DFT results

DFT-LDA run on La₂Y₃LuO₉ (space group P3m1), neutral V_La (site 1 of 2), 45-atom cell, from the pure elements (remark: doubtful: it includes the strain energy of another functional's geometry) finished: defect formation enthalpy ΔHf = 13.4 eV
r2SCAN meta-GGA run on CaY₂SnN (space group P4/mmm) finished: DOS near EF (about ±0.4 eV) = 0.392 states/eV per atom
HSE06 hybrid DFT run on Ti₅Si₃O (space group P6₃/mcm), Zr_Ti (8-fold site), 10% Zr finished: DOS near EF (about ±0.4 eV) = 0.379 states/eV per atom
r2SCAN meta-GGA run on Ag₄In₁₉Pb (space group Cm) finished: DOS near EF (about ±0.4 eV) = 0.410 states/eV per atom
PET-OMat-S (machine-learned potential) run on BaCaLaN2 (space group P2/m) (remark: doubtful: it includes the strain energy of another functional's geometry) finished: alloy formation enthalpy from the R3̄m parent compounds Ca₂LaN₂ and Ba₂LaN₂ = -2.732 meV atom⁻¹
r2SCAN+D3(BJ) run on ordered Mg₀.₅Cd₀.₅S₀.₅Se₀.₅ (110) (space group Pmn2₁), 10.8 Å film finished: E_vac − E_VBM = 6.3 eV
DFT (PBEsol) run on ZrSe2I2, sheet finished: E_vac − E_VBM = 5.8 eV
r2SCAN+SOC run on L12 PtCu₃, Re_Cu, 1 in 24 (remark: doubtful: it includes the strain energy of another functional's geometry) finished: substitution energy = 1.3 eV
r2SCAN+SOC run on La₃TiPd₁₂ (space group P4/mmm), Sr_La (site 1 of 2), 1 in 6 finished: substitution energy = 1.6 eV
r2SCAN+D3(BJ) run on Ga₂Al₂NP₃ (space group R3m) finished: CBM effective mass = 0.16 mₑ
DFT-LDA run on ZnIr2Te4 (space group I41/amd), Ga substituting for Zn, 1 in 4 (remark: doubtful: it includes the strain energy of another functional's geometry) finished: substitution energy = 0.1 eV
HISS run on YB₆ (space group Pm3̄m) finished: DOS near EF (about ±0.4 eV) = 0.107 states/eV per atom
BEEF-vdW run on U₂Ir₂Sn (100) (space group P4/mbm), 3.8 Å film finished: DOS near EF (about ±0.2 eV) = 1.665 states/eV per atom, spin polarization near the Fermi level = 54.67 %, largest atomic spin magnetic moment = 2.130 μB
DFT (PBEsol) run on BaCoAuP (100) (space group P4/nmm), 5.7 Å film finished: workfunction = 3.5 eV
DFT (PBEsol) run on CaNiRuGe₂ (space group I4̄m2) finished: DOS near EF (about ±0.4 eV) = 0.442 states/eV per atom
DFT (PBEsol) run on ordered Hg₀.₅Zn₀.₅S, (110)-cut slab, about 8 Å thick (on the ordered crystal's own axes) finished: electron affinity (EA) = 4.4 eV
optB86b-vdW run on MnFeGa₁₂ (space group Amm2), neutral V_Ga (next to 2 Fe and 9 Ga), 28-atom cell, from the pure elements (remark: doubtful: it includes the strain energy of another functional's geometry) finished: defect formation enthalpy ΔHf = 0.4 eV
r2SCAN meta-GGA run on Au7AgIn2Sb2 (space group I4/mmm) finished: DOS near EF (about ±0.4 eV) = 0.387 states/eV per atom
r2SCAN+SOC run on Ir (space group C2/m) finished: DOS near EF (about ±0.4 eV) = 1.022 states/eV per atom
r2SCAN meta-GGA run on ordered In₀.₅Ga₀.₅N (space group Pc) finished: length of lattice vector a = 6.441 Å, unit cell dimension b = 5.802 Å, lattice constant c = 6.379 Å
vdW-DF-C09 run on W₄Mo₅ (110) (space group I4/mmm), 6.7 Å film finished: workfunction = 4.5 eV
BEEF-vdW run on Ba₂CuGeSi₂ (space group Fmmm), neutral V_Cu, 24-atom cell, from the pure elements (remark: doubtful: it includes the strain energy of another functional's geometry) finished: defect formation enthalpy ΔHf = 1.0 eV
optB88-vdW run on MgHfZn (space group P4/nmm), (100) surface, 6.4 Å film finished: DOS near EF (about ±0.2 eV) = 0.761 states/eV per atom
PET-OMat-S (machine-learned potential) run on Ba₂AgCu (space group R3m) finished: minimum optical phonon frequency ω_min at the Γ point (imaginary modes negative) = 50.57 cm^-1